Calculated properties

Calculations on the neutral Al vacancy (V(Al)) (next to 6 Al and 6 Cu) in Al-Cu compound Al2Cu in Cmcm, no. 63 (Al-rich environment, 36 atoms per supercell) with r2SCAN (remark: doubtful) yield a formation energy E_f of 0.50 eV.

With PBEsol, we obtain for the (010) E-phase TiNiSi surface (film 3.6 angstroms in thickness) a density of electronic states g(E) within roughly 0.2 eV on either side of the Fermi level of 0.891 states/eV per atom.

Calculations on ordered Mg0.5Cd0.5S0.5Te0.5 in Cm, no. 8 (with -0.5% equibiaxial strain parallel to (11-20) in the ordered crystal's frame) with TPSS yield a calculated largest gap near EF of 0.957 eV and a calculated HOMO-LUMO gap of 0.957 eV.

With PBE, we obtain for a Sn dopant on an Al site (Sn(Al)) in T2-MgAl2C2 (substituted fraction x = 1/12) (remark: doubtful) a total spin magnetic moment of the cell of 0.000 Bohr magnetons and a largest single-site spin moment (m_max) of 0.000 Bohr magnetons.

With PBE, we obtain for the neutral As vacancy (V(As)) in Ga2AlN2As in P3m1, no. 156 (24-atom simulation cell, with respect to the elemental phases) (remark: doubtful: it includes the strain energy of another functional's geometry) a formation energy E_f of -1.70 eV.

Calculations on the (010) Cd3SSe2 surface in Imm2, no. 44 (film 6.4 angstroms in thickness) with HSE06@PBE yield an E_vac − E_CBM of 3.88 eV.

With LDA, we obtain for the (001) surface of YInN2 in I41/amd (11.6 Å film) (remark: doubtful: the gap is so narrow that the bands may be crossed or inverted) a calculated smallest direct gap of 0.206 eV.

Calculations on MgZnHf2O6 in R3 with SevenNet-l3i5 (machine-learned potential) yield a ΔEf of -2.91 eV atom⁻¹.

Calculations on Ag6Pb6Au2BiSb in Amm2 with PET-OMat-S (machine-learned potential) (remark: doubtful: the cell and its end members may not have kept one structure) yield a ΔH_mix relative to Ag3Pb3AuSb (Pmm2) and Ag3Pb3AuBi (Pmm2) of 1.040 meV atom⁻¹.

With PET-OMat-S (machine-learned potential), we obtain for Te2MoO9 in P-3m1, no. 164 an elastic stiffness coefficient c44 of 191.2 GPa and a maximum phonon frequency at Γ (simulation cell) of 930.4 cm^-1.

Calculations on the neutral Al vacancy (V(Al)) in wurtzite aluminium arsenide in P6_3mc, no. 186 (72-site supercell) with PBE (remark: doubtful) yield a total spin magnetic moment of the cell of 0.252 Bohr magnetons and a largest single-site spin moment (m_max) of 0.046 Bohr magnetons.

Calculations on ordered Cd0.5Zn0.5S in R3m, no. 160 with HSE06@PBE yield a calculated Eg of 2.23 eV.

Calculations on a S dopant on a Se site (S(Se)) (site 1 of 2) in Cd3Se2Te in P2_1, no. 4 (substituted fraction x = 1/8) with PET-OMat-S (machine-learned potential) yield a substitution energy E_sub of 0.03 eV.

With PBEsol, we obtain for a Fe dopant on a Zn site (Fe(Zn)) (site 1 of 2) in ordered Mg0.5Zn0.5O in P3m1, no. 156 (substituted fraction x = 1/8) an a of 3.266 angstrom, a lattice parameter c of 10.31 angstrom, a mean dopant–neighbour distance over the 4 closest atoms of 1.970 angstrom and a change in average atomic volume of 0.318 %.

With PBEsol+D3, we obtain for ordered Mg0.5Cd0.5Cl2 in C2/m, no. 12 (remark: doubtful) an orientationally averaged effective hole mass (harmonic average) of 1.348 mₑ.

Calculations on the neutral Sn self-interstitial (Sn(i)) in Si6Ge5Sn in P3m1, no. 156 (36-site supercell) with GFN1-xTB (tight binding) yield a calculated HOMO-LUMO gap of 0.000 eV.

Calculations on ordered Mg1.5Zn0.5SnO4 in Pm, no. 6 with MACE-MPA-0 (machine-learned potential) yield an atomic volume of 11.6 Å^3/atom.

Calculations on a freestanding sheet of ordered WSe1.5Te0.5 in P2_1/m, no. 11 (number of layers: 1) with PBE+D3(BJ) (remark: doubtful) yield an E_vac − E_CBM of 3.67 eV.

With PBE, we obtain for the (11-20) ordered Sn0.5Ge0.5Se0.5Te0.5 surface in R3m, no. 160 (film 14.9 angstroms in thickness) (remark: doubtful: the k-points may have missed a band edge, or a crossing of bands) an ionization potential (IP) of 4.71 eV.

Calculations on the (10-10) face of scandium ruthenium germanide ScRuGe in P-62m, no. 189 (film 11.9 angstroms in thickness) with PBEsol yield a work function Φ of 3.99 eV.

With optB86b-vdW, we obtain for the tin lead oxide Sn2PbO4 in P4_2/mbc, no. 135 (remark: doubtful: the gap is so narrow that the bands may be inverted) an orientationally averaged effective hole mass (harmonic average) of 0.923 mₑ.

Calculations on the (10-10) NiAs-type chromium(II) telluride surface (film 3.6 angstroms in thickness) with PBE yield a work function Φ of 4.59 eV.

Calculations on a Sb dopant on a S site (Sb(S)) in MoSSe in P-6m2, no. 187 (substituted fraction x = 1/8) with PBE+D3(BJ) yield an a of 3.238 angstrom, a lattice parameter c of 12.31 angstrom, a mean dopant–neighbour distance over the 3 closest atoms of 2.716 angstrom and a change in average atomic volume of 1.091 %.

Calculations on α-elemental tin with PBE yield a bulk modulus B of 36 GPa. When it is measured, the bulk modulus is 42.5 GPa (semiconducting form).